Hg2InVAs4 in No. 82 | PET-OMAD-S (machine-learned potential) | lowest zone-center optical phonon frequency (negative if imaginary) 26.48 1/cm
MgCdNF in No. 156, at 6 GPa | LDA | lowest zone-center optical phonon frequency (negative if imaginary) 63.59 1/cm
InGaPAs in No. 156, -2.4% biaxial strain in the (0001) plane | PBEsol | lowest zone-center optical phonon frequency (negative if imaginary) 47.20 1/cm
Cd6S2Se3Te in P3m1 | LDA | lowest zone-center optical phonon frequency (negative if imaginary) 20.28 1/cm
SnO in Pmn21, -3% biaxial strain in the (010) plane | r2SCAN+rVV10 | lowest zone-center optical phonon frequency (negative if imaginary) 102.7 1/cm
hexagonal close-packed Ti | optB88-vdW | lowest zone-center optical phonon frequency (negative if imaginary) 124.7 1/cm
Al2CoCu in P4/mmm | PBEsol | lowest zone-center optical phonon frequency (negative if imaginary) 156.2 1/cm
ordered Cd0.5Zn0.5O in No. 160 | PBE | lowest zone-center optical phonon frequency (negative if imaginary) 62.95 1/cm
Na6ZnGa2 in No. 166 | PET-MAD-S 1.6 (machine-learned potential) | lowest zone-center optical phonon frequency (negative if imaginary) 45.89 1/cm
LaCuZr2O6 in No. 123 | PBE | lowest zone-center optical phonon frequency (negative if imaginary) -147.3 1/cm
B20 CoSi in No. 198 | PBEsol | lowest zone-center optical phonon frequency (negative if imaginary) 201.3 1/cm
α-NaS in P-62m, at 2 GPa | PET-OMAD-S (machine-learned potential) | lowest zone-center optical phonon frequency (negative if imaginary) 62.13 1/cm
tetragonal perovskite PbTiO3, -1.6% biaxial strain in the (001) plane | PET-MAD-S 1.6 (machine-learned potential) | lowest zone-center optical phonon frequency (negative if imaginary) 100.5 1/cm
Fe2Co2Pd in No. 160 | EAM (force field) | lowest zone-center optical phonon frequency (negative if imaginary) 62.35 1/cm
TaWS4, 2D slab, +2.4% biaxial strain in its plane | PBE | lowest zone-center optical phonon frequency (negative if imaginary) 109.1 1/cm
HfPtS4 in No. 10, +1.5% biaxial strain in the (100) plane | SevenNet-0+D3(BJ) (machine-learned potential) | lowest zone-center optical phonon frequency (negative if imaginary) 43.27 1/cm
rock-salt AlN, +3.6% shear strain between [001] and [110] | PBEsol (remark: doubtful: differences from other cells or methods may come from unequal k-meshes, smearings or other settings) | lowest zone-center optical phonon frequency (negative if imaginary) 461.2 1/cm
SnCSi in No. 8 | PET-OMAD-S (machine-learned potential) | lowest zone-center optical phonon frequency (negative if imaginary) 79.03 1/cm
CaB6 in No. 221 | PBE | lowest zone-center optical phonon frequency (negative if imaginary) 121.3 1/cm
ordered Ge0.75Si0.25O2 in No. 3, +3% uniaxial strain along [100] | PBE | lowest zone-center optical phonon frequency (negative if imaginary) 183.7 1/cm | one-third of the trace of the high-frequency dielectric tensor 4.425 | orientationally averaged refractive index in the long-wavelength limit 2.104
InAlPAs in No. 156, -1.6% biaxial strain in the (0001) plane | revPBE+D3(BJ) | lowest zone-center optical phonon frequency (negative if imaginary) 61.16 1/cm
PbZrO2Se in No. 123, at 5 GPa | PET-OMat-S (machine-learned potential) | lowest zone-center optical phonon frequency (negative if imaginary) -194.8 1/cm
CaHg5 in No. 191 | PET-OMAD-S (machine-learned potential) | lowest zone-center optical phonon frequency (negative if imaginary) -32.91 1/cm
Bi2O2Se in No. 139, -1.5% uniaxial strain along [001] | PET-OMAD-S (machine-learned potential) | lowest zone-center optical phonon frequency (negative if imaginary) 56.60 1/cm